First-principles data

In2B4As3N3 in P3m1, No. 156 by mBEEF -> formation enthalpy -0.11 eV atom⁻¹